Computed values

Sr2Zn2GeSi in P-6m2 by DFT (r2SCAN) → colour CIELAB (L*) 77, colour CIELAB (a*) -4, colour CIELAB (b*) 12, colour CIELAB (C*) 13
Sc-Cu-Al compound Sc2Cu2Al in P4/mbm by DFT (r2SCAN) → colour CIELAB (L*) 79, colour CIELAB (a*) -3, colour CIELAB (b*) 0.00, colour CIELAB (C*) 3
Zr2TiNi in P4mm by DFT (r2SCAN) → colour CIELAB (L*) 82, colour CIELAB (a*) 2, colour CIELAB (b*) 8, colour CIELAB (C*) 8
Ba-Sr-Ag-Zn compound BaSrAgZn in Amm2 by DFT (r2SCAN) → colour CIELAB (L*) 81, colour CIELAB (a*) 5, colour CIELAB (b*) 6, colour CIELAB (C*) 8
Y-Pt-Sn compound YPt5Sn2 in Immm by DFT (r2SCAN) → colour CIELAB (L*) 78, colour CIELAB (a*) 0.00, colour CIELAB (b*) 3, colour CIELAB (C*) 3
Ca-Pd-Al compound CaPd2Al10 in Cmcm by DFT (r2SCAN) → colour CIELAB (L*) 86, colour CIELAB (a*) 1, colour CIELAB (b*) 0.00, colour CIELAB (C*) 1
Mg7Au2In in I4/mmm by DFT (r2SCAN) → colour CIELAB (L*) 87, colour CIELAB (a*) 2, colour CIELAB (b*) -4, colour CIELAB (C*) 4
Sc2AgAu in Fm-3m by DFT (r2SCAN) → colour CIELAB (L*) 62, colour CIELAB (a*) 15, colour CIELAB (b*) -3, colour CIELAB (C*) 15
Ba-Sn compound Ba3Sn5 in Cmcm by DFT (r2SCAN) → colour CIELAB (L*) 75, colour CIELAB (a*) -1, colour CIELAB (b*) -1, colour CIELAB (C*) 1
strontium iridium copper carbide (Sr2IrCuC) in P4/mmm by DFT (r2SCAN) → colour CIELAB (L*) 74, colour CIELAB (a*) 0.00, colour CIELAB (b*) 4, colour CIELAB (C*) 4
Pt-Cu-Zn-Al compound PtCuZnAl in F-43m by DFT (r2SCAN) → colour CIELAB (L*) 83, colour CIELAB (a*) 19, colour CIELAB (b*) 30, colour CIELAB (C*) 36
Mg3NiIn in C2/m by DFT (r2SCAN) → colour CIELAB (L*) 86, colour CIELAB (a*) 0.00, colour CIELAB (b*) -1, colour CIELAB (C*) 1